When ordered SnS1.75Se0.25 in R3m, #160 (-0.75% uniaxial strain along [1-100]) is calculated with PBE (remark: doubtful), the hole mass (harmonic mean over directions) is 1.046 m_e. When a sheet of CrNbTe4 (+1% biaxial strain in its plane) is calculated with PBE, the work function is 4.7 eV.